First-principles data

crystal; symmetry; theory; result
Mg2Sn3PbAs4; Pm; PBEsol; "average distance from Sn to its 3 nearest neighbors 2.758 Å; average distance from Pb to its 3 nearest neighbors 2.848 Å"
CdSnGeO2Br2; Cm; r2SCAN+rVV10; "average distance from Sn to its 3 nearest neighbors 2.223 Å; average distance from Ge to its 3 nearest neighbors 2.057 Å"
monoclinic Sn5SiP6; No. 8; r2SCAN+rVV10; "average distance from Sn to its 3 nearest neighbors 2.532 Å; average distance from Si to its 3 nearest neighbors 2.279 Å"